Calculated properties

1. Mn3Sn (P63/mmc), (0001) surface, 6.4 Å film: DFT (PBEsol) total magnetic moment per atom 1.51 μB/atom
2. NiZn, slab model of the (110) surface, about 8 Å thick, with Mn for the outermost Zn: DFT (PBE) total magnetic moment per atom 1.15 μB/atom
3. FeCo2Ni2Pd3 (Pm, #6): vdW-DF-cx total magnetic moment per atom 1.08 μB/atom
4. FeNiB (Ima2, #46), (010) slab, 5.0 Å film: DFT (LDA) total magnetic moment per atom 0.87 μB/atom